First-principles data

interstitial O in amorphous InGaZnO4 (cooled at 3 K/ps) (at a site where it rests at charge 0 as a peroxide ion, with O bonded to Ga at 1.92 Å, In at 2.22 Å, and O bonded to Ga at 1.94 Å, In at 2.14 Å) was studied in DD-PBE0 (remark: a learned potential made the glass; not checked against measurements, and a related check on crystals missed; a single hole may be bound too weakly; one site in one model), where its effective correlation energy U equals -0.71 eV.